Calculated properties

Crystal & Space group & System & Method & Remark & Result \\
\hline
Tl5BiTe4 & C2/m & - & DFT (PBEsol) & - & shear modulus (Hill average) 8.08 GPa; Young's modulus (Hill average) 21.99 GPa; Poisson's ratio (Hill average) 0.361; longitudinal speed of sound in a polycrystal 2.105 km/s; transverse speed of sound in a polycrystal 0.983 km/s \\
ordered Hf0.5Ti0.5NbO4 & Pm, monoclinic & neutral O vacancy (site 1 of 8), 24-site supercell & r2SCAN meta-GGA & - & mean outward shift of the defect site's first shell of neighbours -0.063 Å; largest shift of a host atom 0.237 Å \\
Sn3Ge2Si & Pmm2, orthorhombic & P-for-Si substitution (site 1 of 2), substitution level 1/4 & DFT-LDA & doubtful: it includes the strain energy of another functional's geometry & substitution energy 0.19 eV \\
ordered Ba0.375Ca0.125Sr0.5Cd & R3m, rhombohedral & - & HSE06 hybrid DFT & - & calculated band gap 0.00 eV \\
Ca4SnP(101) slab & P4/mmm, tetragonal & thickness t = 8.2 Å & HISS+SOC & - & work function 1.90 eV \\
CoNiCu3Al5(110) slab & P4mm, tetragonal & thickness t = 4.1 Å & HSE06 hybrid DFT & doubtful: it includes the strain energy of another functional's geometry & surface energy 1.33 J/m2 \\
Zr5GaSn2 & C2/c, monoclinic & neutral Zr vacancy (15-fold site), 32-site supercell & r2SCAN meta-GGA & - & density of states within about 0.4 eV of the Fermi level 0.850 states/eV per atom \\
lead(IV) oxide(001) slab & Pnma, orthorhombic & thickness t = 14.1 Å & HSE06 hybrid DFT & doubtful: the cells may differ in a second way, such as a distortion that only some of them made, so their differences needn't come from the stated change & calculated smallest direct gap 1.127 eV \\
HfSn2S2TeSe3 & Cm, monoclinic & - & r2SCAN+D3(BJ) & doubtful: it includes the strain energy of another functional's geometry & energy of formation -0.78 eV/atom \\
SrAu2Zn2 & P4/nmm, tetragonal & - & DFT (PBEsol) & doubtful: the k-mesh, or the interpolation on it, may be too coarse & density of states within about 0.2 eV of the Fermi level 0.447 states/eV per atom \\
VNi2Zn & P4/mmm, tetragonal & - & DFT-LDA & - & density of states within about 0.4 eV of the Fermi level 0.718 states/eV per atom \\
WPd3(100) slab & I4/mmm, tetragonal & thickness t = 7.7 Å & TM & - & work function 5.04 eV \\
IrNi2(001) slab & I4/mmm, tetragonal & thickness t = 15.4 Å & HSE12 & - & work function 4.72 eV \\
SrPdP(11-20) slab & P-6m2, hexagonal & thickness t = 10.2 Å & BLYP & - & work function 2.84 eV \\
Fe6CoNi5 & P4/mmm, tetragonal & Pt-for-Co substitution, substitution level 1/4 & PET-OMat-S (machine-learned potential) & - & substitution energy -0.52 eV \\
vanadium aluminum carbide MAX phase & P6_3/mmc, hexagonal & Mg-for-vanadium substitution, substitution level 1/16 & r2SCAN meta-GGA & - & density of states within about 0.4 eV of the Fermi level 0.508 states/eV per atom \\
La3Y2Sc4Ga6 & F222, orthorhombic & - & r2SCAN meta-GGA & - & calculated band gap 0.00 eV \\
Tl5F3Br2 & C2/m, monoclinic & O-for-F substitution (4-fold site), substitution level 1/9 & DFT-LDA & doubtful: it includes the strain energy of another functional's geometry & substitution energy 2.76 eV \\
Nb3Ru4Al & P4/mmm, tetragonal & neutral Nb vacancy (14-fold site), 32-site supercell & DFT (PBEsol) & - & density of states within about 0.4 eV of the Fermi level 0.628 states/eV per atom \\
Mg2NiSi(11-20) slab & P6_3/mmc, hexagonal & thickness t = 6.1 Å & HISS & - & work function 4.05 eV \\
NiAsO4 & I4_1md, tetragonal & - & DFT (PBEsol) & doubtful: the cell is unstable against strain in DFT & elastic constant C11 366.2 GPa; elastic constant C12 -7.88 GPa; elastic constant C13 171.7 GPa; elastic constant C33 494.8 GPa; elastic constant C44 119.7 GPa \\
CdB2 & P6/mmm & - & r2SCAN meta-GGA & - & volume 11.2 Å³/atom \\
Ti2Ni3Cu3 & R32, rhombohedral & neutral Ni-on-Ti antisite, 32-atom cell, μ_i = μ_i(pure element) & r2SCAN meta-GGA & - & defect formation energy 2.10 eV \\
MgBi2(001) slab & C2/m, monoclinic & thickness t = 8.6 Å & HSE06 hybrid DFT & - & work function 4.19 eV \\
Ta2Nb3C2N3 & P3m1 & neutral N vacancy (site 2 of 3), 40-atom cell & r2SCAN meta-GGA & - & density of states within about 0.4 eV of the Fermi level 0.411 states/eV per atom \\
Pd6AlSn2 & P-62m & (10-10) surface, 18.2 Å film & SG4 & - & work function 4.50 eV \\
Ta6RhPt5(001) slab & Immm, orthorhombic & thickness t = 5.9 Å & HISS & doubtful: it includes the strain energy of another functional's geometry & surface energy 2.96 J/m2 \\
La2VRh3As4 & P-4m2, tetragonal & neutral La vacancy, 30-site supercell & DFT (PBEsol) & - & density of states within about 0.4 eV of the Fermi level 0.603 states/eV per atom; spin polarisation near the Fermi level 8.76 %; net spin moment of the cell 4.809 μB; largest spin moment on one atom 1.473 μB \\
RuIr2Co & - & (100)-oriented slab, approximately 8 Å in thickness, {110}-oriented in the parent tetragonal frame, platinum in place of the outermost ruthenium & HSE06 hybrid DFT & - & net moment 0.85 μB/atom \\
V2Pt3S3Se7 & Cm, monoclinic & freestanding sheet, layer count 2 & HSE06+D3(BJ) & - & largest spin moment on one atom 1.262 μB \\
TiVAl2 & I4/mmm & (100) surface, 5.8 Å film & r2SCAN+D3(BJ)-ATM & doubtful & spin polarisation near the Fermi level -26.45 %; largest spin moment on one atom 2.065 μB \\
PdNb2S6 & C2/m & - & r2SCAN-L & - & density of states within about 0.4 eV of the Fermi level 0.151 states/eV per atom \\